amorphous SiO2 surface bearing 4.1 OH groups per nm², reaction O-H* + Si(nPr)Cl3 → O-SiCl3* + C3H8 (first ligand exchange), in-plane supercell area 1.45 nm²; HSE06-D3(BJ)//r²SCAN+rVV10 (remark: not checked against measurements; one patch of a glass that a learned potential made); adsorption energy prior to reaction, negative for binding: -0.93 eV; energy of reaction between isolated reactants and isolated products: -1.47 eV; product-complex energy relative to the separated reactants (products adsorbed, not yet desorbed): -1.81 eV; energy of desorption of the gaseous product: 0.35 eV
otherwise H-terminated Si(110), reaction SiH3Cl(g) → SiH2Cl* + H* (dissociative adsorption) at two bonded surface atoms (bare Si and bare Si), in-plane supercell area 1.25 nm²; HSE06-D3(BJ)//r²SCAN+rVV10 with a ωB97M-V cluster correction (remark: not checked against measurements); adsorption energy prior to reaction, negative for binding: -0.47 eV; E_rxn (product vs. separated reactants): -2.43 eV